Calculated properties

[r²SCAN] F at the Σ5 (210)[001] symmetric tilt grain boundary in bcc Mo, one solute atom per 0.89 nm² (remark: not checked against measurements): FS segregation energy with the solute staying at the site exposed by cleavage, substitutional site in bulk Mo as zero (negative = bound) = -5.14 eV